Simulation summary

Crystal, Symmetry, Case, Theory, Remark, Result, lab value
α-Ga2O3, #167, -, r²SCAN, -, calculated energy band gap 3.1 eV, "band gap 5.1 eV (α, corundum)"
NiPt, P-6m2, -, PBE, doubtful, average v_F 2.345 10⁵ m/s, -
HfWNi2, #47, -, SevenNet-l3i5 (machine-learned potential), doubtful: it relaxed to a cell whose proportions differ from the given one's by over 8%; without LO-TO splitting, highest-frequency Γ mode without LO–TO splitting 210 cm⁻¹, -
LaOs3Si2, #191, +2% uniaxial strain along [11-20], PBEsol, -, volume 17 Å^3/atom, -